Calculated properties

DFT (r2SCAN) gives NaLiCo₂N₂ in P-4m2 a density of 3.78 g/cm³, an energy above competing phases of 113 meV/atom, a cohesive energy of 3.69 eV/atom and a states at Fermi level of 0.73 per eV per atom. DFT (r2SCAN) gives LiMgCu in Pnma a volume of 15.4 Å³/atom. r2SCAN+rVV10 predicts that Tl2Zn3Se4 in Ibam has a net moment of 0.00 μB/atom. r2SCAN+D4 gives As₃S₆I in P1 a density of 3.16 g/cm³.